DFT results

half-Heusler TiPdSn (F-43m) by GW (G0W0@PBE) → calculated bandgap 0.59 eV